DFT results

At the r²SCAN level, PdSnF6 [R-3] (remark: without LO-TO splitting) shows a highest zone-center phonon of 552 cm⁻¹.